Calculations on BaTiP2O8 (P-3m1) with BEEF-vdW (remark: doubtful) yield a mean electron mass of 1.34 electron masses. With DFT (r2SCAN), we obtain for VNb2CN2 (Amm2) (in the unit cell of TaNb2CN2) a resistivity at 300 K of 44.0 μΩ cm. With PBEsol+SOC, we obtain for FeRuRhGe (F-43m) a theoretical band gap of 0.00 eV. Calculations on B3AlAsSb3 (P3m1) with hybrid DFT (HSE06) yield an elastic constant C33 of 245.5 GPa, an elastic constant C44 of 50.20 GPa, a Poisson's ratio (Hill average) of 0.228, a Vickers hardness (empirical estimate) of 8.991 GPa, a longitudinal speed of sound in a polycrystal of 5.593 km/s and a transverse speed of sound in a polycrystal of 3.319 km/s. Calculations on InSnF5 (Immm) ((001) in-plane biaxial strain of +0.75%) with DD-RSH-CAM yield a theoretical smallest direct gap of 5.863 eV. With PET-OMAD-S+D3(BJ) (machine-learned potential), we obtain for LiCdP (R-3m) an elastic constant C44 of 30.14 GPa, a Poisson's ratio (Hill average) of 0.247, a longitudinal speed of sound in a polycrystal of 4.785 km/s, a transverse speed of sound in a polycrystal of 2.774 km/s and an elastic Debye temperature of 351.6 K. With BLYP, we obtain for BaZnTe2O7 (Ama2) a theoretical band gap of 1.93 eV. Calculations on HfTiMoPd (F-43m) (in the unit cell of HfTiMoCu) with DFT (PBEsol) yield a density of states within about 0.2 eV of the Fermi level of 0.436 states/eV per atom, a mean Fermi velocity of 3.971 10⁵ m/s, a Drude plasma energy (mean over directions) of 3.672 eV and a resistivity times mean free path, ρλ (mean over directions) of 16.50 10⁻¹⁶ Ω m².